First-principles data

With r2SCAN, we obtain for NaZr₂N₃ in P6₃/mmc, #194 a magnetic moment per atom of 0.00 μB/atom. Calculations on Mg₉Zn₂GaSe₁₂ in Cm, #8 with HSEsol yield a magnetic moment per atom of 0.00 μB/atom. Calculations on NdCuZn in Pnma with r2SCAN (remark: 4f moments left out) yield a magnetic moment per atom of 0.00 μB/atom. Calculations on WMn₄Pb₄ in C2/m, #12 with r2SCAN yield a magnetic moment per atom of 1.62 μB/atom. Calculations on Na₂Ge₂O₃ in I2₁3, #199 with PBE0 yield a magnetic moment per atom of 0.00 μB/atom. Calculations on Ni4SnGe in Pmn21 with r2SCAN yield a magnetic moment per atom of 0.00 μB/atom. With r2SCAN, we obtain for Mg₁₁Zn₄CrS₁₆ in I4/mmm, #139 (remark: the magnetic order is undecided) a magnetic moment per atom of 0.12 μB/atom. With r²SCAN+rVV10, we obtain for NbCl4 in C2/m a magnetic moment per atom of 0.00 μB/atom.